DFT results

At the transition-state theory with Eckart tunneling on r²SCAN-D4//ωB97X-D3(BJ) level, the gas-phase ligand exchange ReF6 + BH3 → ReHF5 + BH2F (remark: not checked against measurements; strong spin-orbit coupling is left out) shows a log10 of the bimolecular rate constant in cm³/(molecule·s) at 100 °C (high-pressure limit) of -15.7, a log10 of the bimolecular rate constant in cm³/(molecule·s) at 200 °C (high-pressure limit) of -15.1, a log10 of the bimolecular rate constant in cm³/(molecule·s) at 300 °C (high-pressure limit) of -14.6 and a log10 of the bimolecular rate constant in cm³/(molecule·s) at 400 °C (high-pressure limit) of -14.2.